Simulation summary

amorphous Ga₂O₃, Ga atom (bonded to 4 O at 1.79 to 1.92 Å), sample 8, generated by quenching, no defect introduced by DFT-r2SCAN (remark: such values missed their lab check; a learned potential made the glass) -> ⁷¹Ga QCC (C_Q) 14.8 MHz, quadrupole asymmetry parameter η 0.78
non-crystalline Ga-Zn oxide of metal composition Ga:Zn = 5:1, Ga atom (with a share of the trapped electrons; neighbours O at 1.85, 1.98 and 1.98 Å; nearest metal Ga at 2.53 Å; 1.54 Å from the defect) at an O vacancy with one H 2.0 Å away (charge -1; as H on metal; the missing O was bonded to 3 Ga; the metals nearest to the vacant site are Ga at 1.2 Å, Ga at 1.5 Å, Ga at 2.9 Å, Ga at 3.3 Å and Ga at 3.5 Å) by LAK on r2SCAN geometries (remark: such values missed their lab check; a learned potential made the glass; metals trap two of the electrons; includes a lasting rearrangement of the glass) -> ⁷¹Ga QCC (C_Q) 28.2 MHz, quadrupole asymmetry parameter η 0.68
amorphous In-Ga-Zn oxide (In:Ga:Zn = 2:3:1), Ga atom (bonded to 4 O; to 5 O without the defect; 3.86 Å from the defect) at interstitial H (charge -1; as a hydroxyl; nearest metals Ga at 2.3 Å, Ga at 2.3 Å, Ga at 2.7 Å, In at 2.8 Å and In at 2.9 Å) by LAK on r2SCAN geometries (remark: such values missed their lab check; a learned potential made the glass; metals trap two of the electrons, and in HSE06 such forms are almost never as stable as charge +1) -> ⁷¹Ga QCC (C_Q) 12.3 MHz
non-crystalline Ga-Zn oxide of metal composition Ga:Zn = 1:1, Ga atom (bonded to 4 O; 3.36 Å from the defect) at interstitial H (charge -1; as a hydroxyl; nearest metals Ga at 2.5 Å, Zn at 2.6 Å, Zn at 2.8 Å, Zn at 2.8 Å and Ga at 3.1 Å) by DFT-r2SCAN (remark: such values missed their lab check; a learned potential made the glass; metals trap two of the electrons; includes a lasting rearrangement of the glass) -> ⁷¹Ga QCC (C_Q) -12.2 MHz, quadrupole asymmetry parameter η 0.87
non-crystalline Ga-Zn oxide of metal composition Ga:Zn = 2:1, Ga atom (bonded to 4 O; 2.95 Å from the defect) at an O vacancy holding two H (charge +2; as one H on metal and a hydroxyl; the missing O was bonded to 2 Ga and 1 Zn; nearest metals Zn at 1.7 Å, Ga at 1.8 Å, Ga at 3.1 Å, Ga at 3.3 Å and Ga at 3.3 Å) by DFT-r2SCAN (remark: such values missed their lab check; a learned potential made the glass; includes a lasting rearrangement of the glass) -> ⁷¹Ga QCC (C_Q) -18.4 MHz, quadrupole asymmetry parameter η 0.14
non-crystalline In-Ga oxide of metal composition In:Ga = 1:5, Ga atom (bonded to 4 O at 1.82 to 1.89 Å) (the 2nd highest in coupling of 4 such), sample 4, generated by quenching, no defect introduced by DFT-r2SCAN (remark: such values missed their lab check; a learned potential made the glass) -> ⁷¹Ga QCC (C_Q) 14.1 MHz, quadrupole asymmetry parameter η 0.49
non-crystalline In-Ga oxide of metal composition In:Ga = 1:2, Ga atom (bonded to 6 O; 3.15 Å from the defect) at interstitial H (charge -1; as H on metal; nearest metals In at 1.7 Å, In at 2.3 Å, Ga at 3.0 Å, In at 3.1 Å and Ga at 3.1 Å) by LAK on r2SCAN geometries (remark: such values missed their lab check; a learned potential made the glass; usually not the lowest form at this charge) -> ⁷¹Ga QCC (C_Q) 23.6 MHz
amorphous In-Ga-Zn oxide (In:Ga:Zn = 1:4:1), Ga atom (bonded to 4 O; 3.21 Å from the defect) at an O vacancy (charge +2; the missing O was bonded to 3 Ga; nearest metals Ga at 1.6 Å, Ga at 2.3 Å, Ga at 3.0 Å, Ga at 3.2 Å and Ga at 3.3 Å) by LAK on r2SCAN geometries (remark: such values missed their lab check; a learned potential made the glass; includes a lasting rearrangement of the glass) -> ⁷¹Ga QCC (C_Q) 13.0 MHz